Simulation summary

Crystal  Space group  Theory  Remark  B/G  P-wave velocity V_P [km s⁻¹]  S-wave velocity V_S [km s⁻¹]  Mean sound speed [km s⁻¹]  Θ_D [K]  Glass limit of κ_lat [W m⁻¹ K⁻¹]  experiment
Zr9VO20  P1  r²SCAN+U  -  2.54  6.22  3.16  3.54  466  1.4  -
GdTa3O9  Pnma  r2SCAN meta-GGA  -  1.71  6.01  3.44  3.83  501  1.4  -
TiCu7Al5  Imm2  r2SCAN meta-GGA  metallic, and in good metals electrons carry most of the heat  1.73  6.40  3.66  4.07  512  1.4  -
La17Al4Si9N33  F-43m  r2SCAN meta-GGA  -  2.20  6.37  3.39  3.79  463  1.2  -
ZrTi5Zn6  Immm  r2SCAN meta-GGA  metallic, and in good metals electrons carry most of the heat  2.15  5.34  2.86  3.19  379  0.98  -
La2MgNbO6  R-3  r2SCAN meta-GGA  -  2.22  6.33  3.36  3.75  478  1.3  -
Sr3Ca3SnS8  R-3m  r²SCAN+rVV10  -  1.57  5.46  3.21  3.55  357  0.75  -
NdCu4Ag  F-43m  r2SCAN meta-GGA  metallic, and in good metals electrons carry most of the heat  3.08  4.20  2.00  2.25  269  0.74  -
La2NiRu2  Immm  r2SCAN meta-GGA  metallic, and in good metals electrons carry most of the heat  4.29  4.00  1.69  1.91  206  0.54  -
La10Bi8O27  P1  r2SCAN meta-GGA  -  2.14  3.77  2.02  2.26  256  0.63  -
La5AgGa4  P4/mmm  r2SCAN meta-GGA  metallic, and in good metals electrons carry most of the heat  2.13  3.67  1.98  2.21  219  0.47  -
Ba5InGa5  P-6m2  r2SCAN meta-GGA  metallic, and in good metals electrons carry most of the heat  1.51  3.08  1.82  2.02  189  0.37  -
Ti2TaB4  Immm  r2SCAN meta-GGA  metallic, and in good metals electrons carry most of the heat  1.11  8.58  5.49  6.03  838  2.4  -
Ti3Al5  Pmmm  r2SCAN meta-GGA  metallic, and in good metals electrons carry most of the heat  1.35  8.00  4.88  5.39  639  1.6  -
Zr7In3N2  Cmmm  r2SCAN meta-GGA  metallic, and in good metals electrons carry most of the heat  2.43  5.25  2.71  3.03  338  0.83  -
Na3IrO4  Cmmm  r2SCAN meta-GGA  -  1.65  5.19  3.00  3.33  439  1.2  -
BaBe13  Fm-3c  r2SCAN meta-GGA  metallic, and in good metals electrons carry most of the heat  0.90  8.86  5.93  6.48  875  2.4  -
ScAl  Pbam  r2SCAN meta-GGA  metallic, and in good metals electrons carry most of the heat  1.70  6.82  3.91  4.35  481  1.1  -
TiCoNiIr  Pmmm  r2SCAN meta-GGA  metallic, and in good metals electrons carry most of the heat  1.91  5.70  3.17  3.53  451  1.2  -
C20H24N2  P-1  r²SCAN+rVV10  -  2.47  3.65  1.87  2.10  303  0.97  -
HfZrV4  F222  r2SCAN meta-GGA  metallic, and in good metals electrons carry most of the heat  3.35  4.55  2.10  2.37  274  0.74  Hf0.5Zr0.5V2 (alloy, Laves phase, Fd-3m): Debye temperature 197 K (calorimetric)
Y5CSe4  I4/m  r2SCAN meta-GGA  metallic, and in good metals electrons carry most of the heat  1.64  5.13  2.97  3.30  347  0.77  -
Co2PtTe6  P-31m  r²SCAN+rVV10  metallic, and in good metals electrons carry most of the heat  2.18  3.26  1.74  1.94  202  0.46  -
CsBa2SnS4Cl  I4/mcm  r²SCAN+rVV10  -  1.61  3.89  2.27  2.52  241  0.49  -